When K2NiCoH6 (space group P-3m1) is calculated with MACE-MPA-0 (machine-learned potential), the atomic volume is 12.6 Å^3/atom.
When Ni3ZnO7 (space group R-3) (-1% biaxial strain in the (0001) plane) is calculated with PET-MAD-S 1.6 (machine-learned potential), the atomic volume is 9.9 Å^3/atom.